Calculated properties

r2SCAN+rVV10//rev-vdW-DF2 gives CN_ad → C_ad + N_ad on Al/Ru-terminated RuAl(110) (remark: not checked against measurements; the slab's lower magnetic state isn't used) a reaction energy with each species adsorbed separately of -0.65 eV.
r2SCAN on r2SCAN+rVV10 geometries gives a surface Au atom (bonded to 9 Au, and to N of the adsorbate; 0.2 Å above the adsorbate-free surface's top heavy atom; one of 2 alike) beside the adsorbed product of the step SiMe3(NMe2) → SiMe3* + NMe2* on bare (111)-oriented gold surface (coverage 0.86 per nm²) (remark: the real surface's full reconstruction is left out; the product may have lower forms) an Au Bader charge (ground state) of 0.10 e, a net Bader charge of the core-ionized gold atom, core-hole charge included of 0.43 e and an initial-state Au 4f7/2 CLS range over like atoms (max − min) of 0.13 eV.
r2SCAN+rVV10//rev-vdW-DF2 predicts that Ni(Me-amd)2 adsorbed on Al-terminated NiAl(100) (Me-amd: N,N'-dimethylacetamidinate) (remark: the same calculation in rev-vdW-DF2 missed its lab check; some starts fell apart, so it may be short-lived) has an E_ad (negative = bound) of -6.67 eV and a formation energy (reference phases: Ni(s), CH4(g), NH3(g), H2(g)) of 5.02 eV.
ωB97M-V/SMD//B3LYP-D4 predicts that the third saddle point along the aqueous H2O2-mediated W-O bond breaking of WO2(OH)-OWO2OH (cluster model for WO3), with H2O2 keeping its O-O bond (3 further explicit waters, etchant at 1 mol/L, a path on which the metal first binds the new group; at this point: W-O breaks and H transfer) has a WBI(W–O_leaving) of 0.73, an IAO partial charge of the central W of 2.07 e and an IAO charge on the leaving O of -0.82 e.
DD-r2SCAN + one-dimensional multiphonon theory with HSE06 coupling gives Hg on Al's site in alpha-Al2O3 (R-3c) (net spin 0 μB at charge -1 and 1 μB at charge -2) (remark: from an extrapolated curve; such values missed their lab check badly, and real capture can be far faster) a direct multiphonon electron capture cross-section at 300 K, charge state -1 of 1.5e-15 cm².
HSE06 on r2SCAN+rVV10 geometries predicts that a substrate-free ultrathin film of anatase-type TiO2 (parent space group I41/amd, (110) orientation, 12 cation layers) (with 1 HF taken up on each face per 25 Å² cell) (remark: not checked against measurements; sensitive to the arrangement of H) has a vacuum-level difference ΔE_vac between the two sides (absolute value) of 0.01 eV and an ionisation potential shift relative to the clean slab (measured from the bulk valence band maximum, averaged over the two faces) of 2.04 eV.
HSE06-D3(BJ)//r2SCAN+rVV10 predicts that the reaction O-H* + SiH3(NiPr2) → O-SiH3* + HNiPr2 (first ligand exchange) on dried amorphous SiO2, with strained, exposed Si and 1.4 free OH per nm² (1.45 nm² cell) (remark: r2SCAN+rVV10 missed its lab check on barriers; one patch of a glass that a learned potential made) has an energy of the transition state with respect to the infinitely separated reactants of -0.66 eV, a reverse barrier from the adsorbed products of 0.90 eV and an overall activation energy (maximum energy increase from any state to any later state, including desorption) of 0.72 eV.
ωB97M-V/C-PCM//B3LYP-D4 with no outer waters predicts that the equilibrium between [Pd(H2O)4]²⁺ + C10H12N2O8⁴⁻ and [Pd(C10H12N2O8)]²⁻ + 4 H2O in water (ligand, in any protonation state: ethylenediaminetetraacetate) (remark: the same calculation in ωB97M-V/SMD missed its lab check) has a lg K for complex formation at 25 °C of 69.7.
r2SCAN meta-GGA gives an O atom (bonded to 1 In and 2 Zn; to 1 In and 3 Zn without the defect; 2.04 Å from the defect) at an O vacancy (charge +2; the missing O was bonded to 2 In and 2 Zn; nearest metals Zn at 2.1 Å, In at 2.3 Å, In at 2.3 Å, Zn at 2.4 Å and Zn at 3.5 Å) in amorphous oxide with a metal composition of In:Ga:Zn = 2:1:3 (remark: not checked against measurements; a learned potential made the glass; without the cell's charged background, about 0.2 eV higher per unit of positive charge; with the core hole its sign may differ) an initial-state contribution to the O 1s binding energy shift from the average over O atoms in the defect-free film of -0.35 eV and an initial-state chemical shift of the O 1s XPS binding energy from the same atom's defect-free value of 0.06 eV.
a collision-limit estimate on PBE0-D3(BJ) gives the gas-phase reaction Ni(PF3)4 → Ni(PF3)3 + PF3 (remark: not checked against measurements) a common logarithm of an upper bound on the high-pressure-limit rate constant in s⁻¹ at 200 °C of 3.5, a common logarithm of an upper bound on the high-pressure-limit rate constant in s⁻¹ at 300 °C of 6.5 and a common logarithm of an upper bound on the high-pressure-limit rate constant in s⁻¹ at 400 °C of 8.5.
rev-vdW-DF2 gives the reaction Pt(acac)2(g) + 6 NH3(g) → Pt(s) + 6 HCN(g) + 4 CO(g) + 13 H2(g) (acac: acetylacetonate) (remark: this method missed its lab check, putting depositions too far uphill) a ΔE_rxn (electronic) of 18.02 eV, a ΔG at 200 °C with each gas at 1 bar of 4.27 eV, a ΔG at 300 °C with each gas at 1 bar of 2.08 eV and a ΔG at 400 °C with each gas at 1 bar of -0.13 eV.
HSE06 ΔSCF on r2SCAN geometries gives an In atom (with a share of the trapped electrons; neighbours O at 2.15, 2.18 and 2.33 Å; nearest metal In at 3.02 Å; 4.11 Å from the defect) at an O vacancy holding one H (charge -1; as H on metal; the missing O was bonded to 1 In, 1 Ga and 2 Zn; nearest metals Ga at 1.8 Å, Zn at 2.1 Å, In at 2.4 Å, Zn at 2.7 Å and Ga at 3.2 Å) in amorphous oxide with a metal composition of In:Ga:Zn = 3:2:1 (remark: not checked against measurements; a learned potential made the glass; it may ionize in a larger cell; metals trap two of the electrons, and in HSE06 such forms are almost never as stable as charge +1; without the cell's charged background, about 0.2 eV higher per unit of positive charge) an In 3d BE shift vs. mean In BE of the defect-free film of -0.83 eV.
ωB97X-D3(BJ) predicts that gaseous SbH2(NHtBu)⁻ (doublet, anion of: (tert-butylamido)dihydridoantimony) (remark: the ion is at best metastable) has a min. Sb-H distance (centre to ligand) of 1.713 Å, a maximum centre-to-ligand Sb–H distance of 1.814 Å, an internuclear separation R(Sb–N) of 2.330 Å, a θ(H–Sb–H) of 85 degrees, a smallest H–Sb–N bond angle of 84 degrees and a θ_max(H–Sb–N) of 139 degrees.
r2SCAN meta-GGA gives C on N's site with added H near the interface of Al2O3 on GaN(0001) (1.5 Å into the GaN from interface 1, the Ga face, (0001), of GaN against Al2O3) (remark: one site in one model; a metastable level in HSE06; includes a wider rearrangement of the stack; its depth differs with its charge; the same calculation in HSE06 missed its lab check) an E_t − E_v (+3/+2), GaN of 0.46 eV.
HSE06 hybrid DFT predicts that P on C's site next to vanadium (V, which isn't a vacancy) on Si's site in 4H-SiC (P63mc) (4H polytype, charge +1, spin 1/2, on the quasi-cubic site of C and the quasi-cubic site of Si, about Cs symmetry, nucleus: Si with 4 C at 1.86 to 1.89 Å, 3.22 Å from the atom with the most spin, mean of 2 alike) (remark: the isotropic part lacks core polarization) has a smallest-magnitude principal value of the ²⁹Si hyperfine tensor of -7.49 MHz, a ²⁹Si principal hyperfine coupling constant (intermediate in magnitude) of -8.08 MHz and a largest-magnitude principal value of the ²⁹Si hyperfine tensor of -10.4 MHz.
DFT-LDA gives Mg,Ta-codoped polar orthorhombic Hf0.5Zr0.5O2 (Pca2₁) with 3.12% Mg and 6.25% Ta on the cation sites (stress-free, one quasi-random Zr15Hf14Ta2MgO64 cell) (remark: not checked against measurements) a bulk modulus K (VRH) of 226 GPa and a VRH shear modulus of 112 GPa.